Calculated properties

| formula | symmetry | case | functional | result |
|---|---|---|---|---|
| potassium metagallate (KGaO2) | Pna2_1, #33 | in the KAlO2 lattice | MACE-MPA-0+D3(BJ) (machine-learned potential) | lowest optical phonon at the zone centre (negative if imaginary) 46.63 cm⁻¹ |
| intermetallic Ti3MoCuNi | I4/mmm, #139 | biaxially strained by +1% in the (110) plane | PBEsol | lowest optical phonon at the zone centre (negative if imaginary) -40.52 cm⁻¹ |
| ordered Ba0.8Ca0.2S | I4/mmm, #139 | - | PBEsol | lowest optical phonon at the zone centre (negative if imaginary) 32.54 cm⁻¹; mean electronic relative permittivity 5.043; long-wavelength refractive index (mean over directions) 2.246; birefringence (extraordinary less ordinary index) 0.005 |
| barium nickel oxide Ba3NiO4 | R-3c, #167 | under uniaxial strain of +2.4% in the [11-20] direction, other dimensions fixed | r²SCAN | lowest optical phonon at the zone centre (negative if imaginary) -508.6 cm⁻¹ |
| CrB-type zirconium monosilicide | - | ε_[010] = -1.2%, uniaxial | HISS | lowest optical phonon at the zone centre (negative if imaginary) 165.5 cm⁻¹ |
| SnSi3 | R3m | - | r²SCAN | lowest optical phonon at the zone centre (negative if imaginary) 52.11 cm⁻¹ |
| Ti3CN2 | Cm | - | PET-OMAD-S (machine-learned potential) | lowest optical phonon at the zone centre (negative if imaginary) 209.1 cm⁻¹ |
| intermetallic Nb5Cr | Cmmm, #65 | biaxially strained by -1.2% in the (010) plane | PBEsol | lowest optical phonon at the zone centre (negative if imaginary) 122.9 cm⁻¹ |
| hafnium(IV) nitride (Hf3N4) | R-3m, #166 | - | PBEsol | lowest optical phonon at the zone centre (negative if imaginary) 65.07 cm⁻¹; mean lattice thermal conductivity at 300 K 8.494 W/(m K); lattice thermal conductivity across the c axis at 300 K 9.473 W/(m K); lattice thermal conductivity along the c axis at 300 K 6.535 W/(m K); mean lattice thermal conductivity at 300 K with a single isotope of each element 8.526 W/(m K) |
| intermetallic V2Co | I4/mcm, #140 | - | HSE06 | lowest optical phonon at the zone centre (negative if imaginary) 143.3 cm⁻¹ |
| MgLuNO | Pmc21 | on the lattice of MgLaNO | HSE06 | lowest optical phonon at the zone centre (negative if imaginary) 92.11 cm⁻¹ |
| Li2TiF6 | P-31m | - | PET-MAD-S 1.6 (machine-learned potential) | lowest optical phonon at the zone centre (negative if imaginary) 174.0 cm⁻¹ |
| B4CO4 | I-4, #82 | external pressure of 10 GPa | r²SCAN | lowest optical phonon at the zone centre (negative if imaginary) 504.4 cm⁻¹; mean lattice thermal conductivity at 300 K 189.2 W/(m K); lattice thermal conductivity across the c axis at 300 K 190.4 W/(m K); lattice thermal conductivity along the c axis at 300 K 186.7 W/(m K); mean lattice thermal conductivity at 300 K with a single isotope of each element 204.1 W/(m K) |
| AlB2-type hafnium diboride | P6/mmm, #191 | biaxially strained by +1.5% in the (10-10) plane | HSE06 | lowest optical phonon at the zone centre (negative if imaginary) 429.9 cm⁻¹ |
| hafnium iron nickel silicide HfFeNiSi2 | I-4m2, #119 | ε_[001] = -0.8%, uniaxial | PET-OMat-S (machine-learned potential) | lowest optical phonon at the zone centre (negative if imaginary) 123.9 cm⁻¹ |
| Al3Cu2NiTiY2 | Amm2, #38 | - | SevenNet-l3i5 (machine-learned potential) | lowest optical phonon at the zone centre (negative if imaginary) 95.52 cm⁻¹ |